Computed values

Formula  Space group  Functional  Result
TaTi3Si4  Pmmm  GGA-PBEsol  DOS within ~0.2 eV of EF 0.597 states/eV per atom
NbSeTe  R3m  PBE+D3(BJ)  mean atomic volume 23.1 Å^3/atom